Calculated properties

Formula, Symmetry, System, Functional, Remark, Electron effective mass [m_e]
CaZnPt2F12, P-1, -, PBEsol, doubtful, 4.53
ScCu2InO4, C2/m, +1.5% axial strain in the [001] direction, GLLB-SC, -, 0.52
alpha-GaAsO4, P3121, -3% biaxial strain in the (11-20) plane, PBE, -, 0.43
YScGa4N6, Cm, +0.8% biaxial strain in the (100) plane, r²SCAN, -, 0.44
Ag3VO4, P-1, "biaxial ε∥ = +3%, (001) plane", r²SCAN, -, 1.59
ordered W0.75Mo0.25O3, Amm2, "-3% [100] uniaxial strain, lateral dimensions fixed", PBEsol, doubtful, 0.23
GaAl2Sb2As, Cm, -, PBE+D3(BJ), -, 0.07
perovskite RbMnF3, Pm-3m, -4.5% biaxial strain in the (001) plane, PBEsol, -, 0.48
ordered Ba0.5Sr0.5HfO3, Pmm2, -, PBE, -, 0.49
GaSc4Al2N7, I4mm, +1.5% biaxial strain in the (110) plane, PBE, -, 0.24
TlReS4, I41/amd, -, WC, -, 0.71
MgSc2PbO6, P-6m2, -, PBE, -, 0.60
ordered ZnS0.25Se0.25Te0.5, P3m1, -, r²SCAN, -, 0.16
InAlO3, R3, "biaxial ε∥ = +2.25%, (0001) plane", GLLB-SC, -, 0.34
CaPbHf2O6, Amm2, -, PBEsol, -, 0.75
YGaP2, P3m1, -, PW91, -, 0.11
ordered MoS0.5Se1.5, P3m1, +3.6% axial strain in the [0001] direction, GFN1-xTB (tight binding), doubtful: it relaxed to a cell whose proportions differ from the given one's by over 8%, 0.88
ScNbO4, Cmmm, -, PBEsol, -, 0.82
ordered Ba0.5Ca0.5HfO3, P4/mmm, at 10 GPa, PBEsol, -, 0.45
Zn2SeTe, Pm, -, PBEsol, -, 0.09
SrPbTi2O6, I-42m, "+1% biaxial strain in the (001) plane, other dimensions held", PBEsol, doubtful, 0.63
SrAl2TiO6, R32, -, rSCAN, -, 1.51
HfPbGeSiO8, P-1, -, LAK, -, 0.40
NaLiS2, P63/mmc, -, revTPSS, -, 0.41